Computed values

When MgNi₇Al₁₆O₃₂ in No. 8 is calculated with r²SCAN+U, the maximum atomic magnetic moment μ_max is 1.67 μ_B, the magnetization is 0.04 T and the magnetic energy difference ΔE = E_other − EFM (lowest-energy other order) is -2 meV per magnetic atom.
When MgAuZn in No. 63 is calculated with r²SCAN+rVV10, the atomic volume is 17.3 Å3/atom.
When La₅Cu₄As₄O₄Cl₂ in No. 139 is calculated with DFT-r2SCAN, the heat of formation is -2.14 eV per atom.
When K₁₆GeSi₇Se₈S₁₆ in No. 8 is calculated with r²SCAN+rVV10, the atomic volume is 28.0 Å3/atom.
When the Hf₄Fe₄Ge₇ (1 0 0) surface in No. 139 is calculated with RPBE, the RPBE adsorption energy of H is -0.83 eV, the DFT-RPBE OH adsorption energy is -1.85 eV and the energy of adsorption of H minus that of OH using the Hammer–Hansen–Nørskov revised PBE (RPBE) functional is 1.02 eV.
We ran DFT-r2SCAN on the Zr₄SiC₂ (1 3 0) surface in No. 63 and found that its vacuum work function is 3.79 eV.
When Hg₁₂Cd₁₁VO₂₄ in No. 12 is calculated with r²SCANh (remark: the magnetic order is undecided), the maximum atomic magnetic moment μ_max is 1.52 μ_B and the magnetization is 0.03 T.
When barium tantalum oxynitride (BaTaO₂N) in No. 123 is calculated with r²SCAN+rVV10, the rigidity modulus is 140 GPa and the modulus of elasticity is 344 GPa.